Simulation summary

crystal & case & functional & remark & result \\
\hline
clean Si-Co-Si trilayer-terminated CoSi2(111) & Zr atom (bonded to 4 N, and to 3 Co of the surface) of intact adsorbed Zr(NMe2)4, coverage 0.91 per nm² & RPBE ΔSCF on r2SCAN+rVV10 geometries & not checked against measurements; less sure for a transition metal in a compound & core-level Zr 3d5/2 binding-energy shift (relative to Zr bonded to 4 N in gaseous Zr(NMe2)4, after adding the adsorbate-free surface's work function) 0.40 eV \\
the reaction CH3CH(CH3)OH* → CH3CH(CH2)OH* + H* on Co(0001) & - & rev-vdW-DF2 & this method missed its lab check & energy barrier for the surface reaction from the adsorbed initial state 0.86 eV; ETS − E(gas-phase reactant) 0.15 eV \\
Ti(CH3NCH2)* → Ti* + CH3NCH2* on the Si/Ti-terminated (0001) surface of Ti5Si3 & - & RPBE//rev-vdW-DF2 & its magnetic state may differ from rev-vdW-DF2's & energy barrier for the surface reaction from the adsorbed initial state 0.72 eV \\
gaseous MnCp(CO)3 & - & PBE0-D3(BJ) & - & dipole moment of the molecule, μ 3.45 D; E(HOMO) -6.88 eV; calculated E_LUMO − E_HOMO 6.36 eV; zero-point vibrational energy 295.2 kJ mol⁻¹; S°(298 K) 439 J/(mol K); ω of the strongest IR band (harmonic) 2064 cm-1 \\